Simulation summary

A Ga atom (neighbours O at 1.81, 1.82, 1.86 and 1.92 Å; nearest metal Ga at 2.76 Å; 2.17 Å from the defect) at an O vacancy (charge +2; the missing O was bonded to 1 In and 2 Ga; nearest metals Ga at 2.2 Å, In at 2.3 Å, Ga at 2.7 Å, Ga at 2.9 Å and Ga at 3.3 Å) in a-In-Ga-O (cation ratio In:Ga = 1:5) was studied in r²SCAN (remark: such values missed their lab check; a learned potential made the glass; the sign means little, as η is near 1), where its ⁷¹Ga quadrupole coupling constant (C_Q) equals 21.3 MHz and its electric-field-gradient (EFG) asymmetry η equals 0.99.
Within LAK on r2SCAN geometries, a Ga atom (bonded to 4 O; 3.59 Å from the defect) at an O vacancy holding one H (charge -1; as H on metal; the missing O was bonded to 3 Ga; nearest metals Ga at 1.8 Å, Ga at 1.8 Å, Ga at 1.9 Å, Zn at 3.6 Å and Ga at 3.6 Å) in amorphous Ga-Zn oxide (Ga:Zn = 5:1) (remark: such values missed their lab check; a learned potential made the glass; metals trap two of the electrons) is found to have a ⁷¹Ga quadrupole coupling constant (C_Q) of 9.6 MHz.